Simulation summary

Within DFT-r2SCAN, intermetallic RuRh2Zn in P4/mmm is found to have an atomic volume of 13.5 Å^3/atom.

intermetallic TaMo5 in Cmmm was studied in SevenNet-l3i5 (machine-learned potential), where its lowest zone-centre optic mode frequency (negative when imaginary) equals 106.1 1/cm.

Within DFT-HSE06, Ca4Sn2Se5S in C2 (remark: doubtful: it includes the strain energy of another functional's geometry) is found to have a Ca2SnS3–Ca2SnSe3 mixing energy (Immm endmembers as reference) of 4.066 meV per atom.

Zn2CdHgS3Se in Pm was studied in MACE-MPA-0 (machine-learned potential), where its lowest zone-centre optic mode frequency (negative when imaginary) equals 30.91 1/cm.

Si5C3 in R3m (+1% uniaxial strain along [0001]) was studied in DFT-r2SCAN, where its atomic volume equals 12.5 Å^3/atom.

AlB2N2P in I-4m2 (+3% uniaxial strain along [110], other dimensions held) was studied in DFT-r2SCAN, where its ΔE vs. the undeformed cell equals 9.674 meV per atom and its stress along the uniaxial loading direction (positive for tension) equals 11.31 GPa.

CdAl4As4S in R3m was studied in PET-MAD-S 1.6 (machine-learned potential), where its modulus of rigidity (Hill average) equals 35.20 GPa, its Hill-averaged Young's modulus equals 89.71 GPa, its elastic stiffness constant C11 equals 118.9 GPa, its elastic stiffness constant C12 equals 41.32 GPa, its elastic stiffness constant C13 equals 35.21 GPa and its elastic stiffness constant C33 equals 134.9 GPa.

Within MVS, lithium thiogallate (LiGaS2) in I-42d is found to have an electron effective mass m* of 0.42 m₀.